First-principles data

Ca2BN2H (Pnma), (210) surface plane, terminated by N over H, from the bulk band edges by HSE06 hybrid DFT => electron affinity χ 0.86 eV
BaTi4O9 (barium tetratitanate) (Pmmn), (011) surface plane, terminated by BaO over O, from the bulk band edges by HSE06 hybrid DFT => electron affinity χ 2.16 eV
NbO2 (niobium dioxide) (P21/c) by r2SCAN meta-GGA => formation energy from the elements -2.79 eV per atom; vs experimental value: NbO2 (I41/a): formation enthalpy -790 kJ/mol
ordered W0.25Mo0.75S2 (P-6m2), (0001) surface plane, terminated by S over Mo, S, S and W, from the bulk band edges by HSE06 hybrid DFT => electron affinity χ 4.23 eV
In2GeS4 (Pnma), Pr on the In site, 4c site (0.07, 0.25, 0.1), most favorable growth conditions for this defect by r²SCAN with HSE06 band edges => formation energy ΔEf with the Fermi level at the center of the bandgap 0.88 eV
ZrO2 (zirconium dioxide) (P21/c), migration of the Ga_Zr–V_Zr pair, monoclinic, 5- charge state by HSE06 hybrid DFT (remark: The guest and the vacancy have formal charges of one sign, so they may repel, and be kept together only by the definition) => E_mig along [0 1 0] 2.60 eV, max. ETS over solute jumps 1.27 eV
YSn2 (Cmcm), neutral point defect V_Sn, 4c position, (x, y, z) = (0, 0.75, 0.25), tin-rich environment by r2SCAN meta-GGA => unrelaxed formation energy E_f 1.38 eV
Ag6MnF12 (R-3), (11-20) surface plane, terminated by AgF over AgF and F by r2SCAN meta-GGA => magnetic moment within the atomic spheres of the uppermost Mn atoms 2.46 μ_B
CaCoSi2O6 (C2/c), (110) surface plane, terminated by O over Co, O and Si by r²SCAN+U => directionally averaged tensile surface stress 1.5 N/m
Ba3Si2B6O16 (P-1), (121) surface plane, terminated by O over O and SiB2O5, from the bulk band edges by r2SCAN meta-GGA => ionization potential (IP) 6.76 eV
La3ZnGaSe7 (P63), Zr on La's site by r²SCAN+rVV10 with HSE06 band edges (remark: further charges may be stable) => unpaired-spin count for q = +1 0.00, unpaired-spin count for q = 0 1, unpaired-spin count for q = -2 1
WN (tungsten mononitride) (Cm) by r2SCAN meta-GGA => calculated energy gap 0.00 eV